DFT results

Compound & Space group & Case & Theory & Result \\
\hline
InSe₂ & P-3m1 & - & rev-vdW-DF2 & bulk modulus B_0 54 GPa \\
CoNi12Ga3 & P4/mmm & - & MACE-MPA-0 (machine-learned potential) & bulk modulus B_0 183 GPa \\
Ag₂CuNTe₄ & P-42₁m & - & HSE06 & average DOS within approximately ±0.4 eV of the Fermi level 0.263 states/eV per atom \\
InGa₆P₄Sb₃ & Cm & - & PBEsol & volume 24 Å^3/atom \\
LaInS₂ & R-3m & - & r²SCAN & formation energy -1.6 eV/atom \\
SrCu & Pm-3m & - & PET-OMAD-S (machine-learned potential) & Debye temperature from elastic constants 210.6 K \\
ordered Hf₀.₇₅Ti₀.₂₅S₂ & - & two-dimensional (2D) nanosheet, in-plane ε_xx = ε_yy = -3% & PET-OMat-S (machine-learned potential) & strain energy E_s 20.97 meV per atom; average in-plane stress (tensile positive) -3.162 N/m \\
Pd₁₀CdGaAs₂ & Pmmm & - & PET-OMAD-S (machine-learned potential) & bulk modulus B_0 164 GPa \\
IrB₂ & Pmmn & - & PBEsol & lowest optical phonon frequency at Γ (imaginary shown as negative) 65.44 cm⁻¹; spectral reflectance at 589 nm 51.56 %; real refractive index (589 nm) 2.219; 589 nm extinction coefficient 2.822; real refractive index (193 nm) 2.387; 193 nm extinction coefficient 1.751 \\
MnCo₂Al & Fm-3m & +0.8% (110) biaxial strain & PBEsol & average DOS within approximately ±0.2 eV of the Fermi level 0.534 states/eV per atom; average electron speed at the Fermi level 1.520 10⁵ m/s; highest spin moment of any atom 2.622 μ_B; strain energy E_s 1.922 meV per atom; direction-averaged in-plane stress σ_ip (positive for tension) 3.426 GPa \\
LaScAl₂O₆ & P4/mmm & at 6 GPa & PBEsol & calculated electronic band gap 2.0 eV \\
Ce₃GeN & Pm-3m & - & HSE06 & average DOS within approximately ±0.2 eV of the Fermi level 0.460 states/eV per atom; spin polarization around the Fermi energy 6.36 %; highest spin moment of any atom 0.963 μ_B \\
Sr₅BiPO₂ & Cm & - & LDA & calculated electronic band gap 0.9 eV \\
Sn3SeTe2 & I4/mmm & on the lattice of Pb3SeTe2 & PBEsol & lowest optical phonon frequency at Γ (imaginary shown as negative) -71.25 cm⁻¹ \\
Ti₃VAl₂N₂ & P-3m1 & - & PBEsol+DMFT & largest lasting magnetic moment of any d shell in the paramagnetic regime 0.190 μ_B; largest unscreened (instantaneous) d-shell local moment 1.856 μ_B; mass enhancement m*/m 1.201 \\
Ga₅NP₄ & Imm2 & - & GFN1-xTB (tight binding) & volume 20 Å^3/atom \\
W3Se2Te4 & P-6m2 & +1% biaxial strain in the (0001) plane & rev-vdW-DF2 & strain energy E_s 2.493 meV per atom; direction-averaged in-plane stress σ_ip (positive for tension) 1.643 GPa \\
Ir₃Si₂ & P-3m1 & -1% (0001) biaxial strain & HSE12s & average DOS within approximately ±0.2 eV of the Fermi level 0.172 states/eV per atom \\
CsTaSb2O8 & C2/m & - & LAK & photon energy at which the absorption coefficient reaches 10 μm⁻¹ 4.301 eV; spectral reflectance at 589 nm 9.248 %; real refractive index (589 nm) 1.874; 589 nm extinction coefficient 0.000; real refractive index (193 nm) 1.851; 193 nm extinction coefficient 0.769 \\
CaIr₂In₇ & I4/mmm & - & r²SCAN+rVV10+SOC & volume 22 Å^3/atom \\
HfZr2NbS8 & C222 & - & PBEsol & D_calc 4.605 g/cc; avg. NN distance r_NN 2.473 angstrom; a 7.055 angstrom; lattice parameter b 10.30 angstrom; c 7.050 angstrom; average distance from the Nb site to its 6 nearest neighbors 2.459 angstrom \\
CsAuS₂O₈ & P-1 & in the RbAuS₂O₈ lattice & G0W0+BSE & binding energy of the first direct exciton 2.539 eV; lowest optically allowed excitonic transition energy 4.695 eV; n at 589 nm including e–h interaction 1.755 \\
BaGa2B2Se7 & R32 & - & MACE-MPA-0 (machine-learned potential) & formation energy -0.5 eV/atom \\
K₂CaTiSe₄ & P-1 & P2/m atomic arrangement & HSE06 & calculated electronic band gap 1.0 eV \\